Computed values

r²SCAN predicts that ε-zinc(II) hydroxide has a refractive index for light polarized along the a axis of 1.611, a n_b of 1.609 and a refractive index for light polarized along the c axis of 1.610. Experimentally, it has a refractive index of 1.5705 (at 589 nm, least principal value) and a refractive index of 1.572 (wülfingite, at 589 nm, least principal value). r²SCAN predicts that CaZnOS (space group Cmc21) (at 300 K) has an intragrain lattice thermal conductivity along a for a grain size of 100 nm of 5.3 W/(m·K), a phonon thermal conductivity in the b direction inside one 100 nm grain of 3.2 W/(m·K) and a κ_L along c in a single 100 nm grain of 3.9 W/(m·K). r²SCAN predicts that Cu2SiSe2S (space group Cmc21) (remark: signs depend on the cell's orientation) has a linear electrooptic coefficient r51 (ionic term) of 0.70 pm/V, a linear electrooptic coefficient r42 (ionic term) of 0.65 pm/V, a linear electrooptic coefficient r13 (ionic term) of 0.08 pm/V, a linear electrooptic coefficient r33 (ionic term) of -0.62 pm/V and a linear electrooptic coefficient r23 (ionic term) of 0.17 pm/V. r²SCAN predicts that Y4N2Te2S (space group C2/m, No. 12) (at 300 K) has a median mean free path of heat carriers of 25 nm, a thermal-conductivity-weighted median phonon group velocity of 2.3 km s⁻¹ and a κ-weighted median phonon relaxation time of 11 ps. r2SCAN+U predicts that TiFe3Bi3BaO12 (space group R3, No. 146) has a single-axis rms displacement u_rms (Ba, 298 K) of 0.075 Å, a single-axis rms displacement u_rms (Bi, 298 K) of 0.087 Å, a single-axis rms displacement u_rms (Fe, 298 K) of 0.073 Å, a single-axis rms displacement u_rms (Ti, 298 K) of 0.067 Å and a single-axis rms displacement u_rms (O, 298 K) of 0.089 Å. r2SCAN+U predicts that MoUO5 (space group Pcca, No. 54) (at 600 K) has an ω at 50% κ_ph accumulation of 70 cm⁻¹ and an ω at 90% κ_ph accumulation of 393 cm⁻¹. r²SCAN predicts that TbRh2Ge2 (space group I4/mmm) has an axial strain ε_a (%) at a volume strain of 1% of 0.34 and a percent c-axis strain at 1% volumetric strain of 0.33. r2SCAN+rVV10 gives Ta2O3(SeO4)2 (space group R-3m) a convex hull distance ΔE_hull of 37 meV atom⁻¹, an E_coh per atom of 5.33 eV per atom, a crystallographic density D_x of 5.43 g/cm^3 and a ΔE_f with SOC of -1.760 eV per atom. r²SCAN predicts that KTeOF3 (space group P4_2/n, No. 86) has an average on-site harmonic force constant for potassium of 41 N/m, an average on-site harmonic force constant for tellurium of 449 N/m, an average on-site harmonic force constant for oxygen of 240 N/m and an average on-site harmonic force constant for fluorine of 89 N/m. r²SCAN predicts that Bi5La3O12 (space group I-43m, No. 217) has a single-axis rms displacement u_rms (La, 0 K) of 0.034 Å, a single-axis rms displacement u_rms (Bi, 0 K) of 0.031 Å and a single-axis rms displacement u_rms (O, 0 K) of 0.062 Å. r²SCAN predicts that Sn2In2CuAgS8 (space group Imm2, No. 44) has an elastic constant C44 of 37.6 GPa, an elastic constant C55 of 42.6 GPa and an elastic constant C66 of 16.8 GPa. r2SCAN+SOC predicts that electrons in RbLiS (space group P4/nmm) has a thermoelectric power at 300 K and a carrier density of 1e+18 cm⁻³ of -361 μV/K, a thermoelectric power at 300 K and a carrier density of 1e+19 cm⁻³ of -175 μV/K and a thermoelectric power at 300 K and a carrier density of 1e+20 cm⁻³ of -52 μV/K.